Calculated properties

[rigid-ion Morse (force field)] ordered Ge₀.₅Si₀.₅O₂ (space group I4̄), +2% [001] uniaxial strain (remark: doubtful): uniaxial stress (+ tensile, − compressive) = 1.307 GPa
[DFT-PBEsol] Ga5As4Sb (space group Cm), +3% uniaxial strain along [010], other dimensions held: uniaxial stress (+ tensile, − compressive) = 3.395 GPa